Calculated properties

compound & case & functional & remark & outward kinetic energy left to the HfO2 once it has escaped (estimated after a recoil of 14.96 eV) [eV] \\
\hline
reconstruction of clean monoclinic HfO$_2$(001) in which 2 Br were then put in place of O at 0.9 per nm² & recoil ejection of Hf from the surface, Hf kicked along the outward surface normal, bonded by 5 Hf-O and 1 Hf-Br bonds, 1.92 Å beneath the topmost atom, 1.06 nm² supercell, T = 0 K & r²SCAN molecular dynamics & not checked against measurements; may be off, as the trajectory didn't conserve energy well & 0.34 \\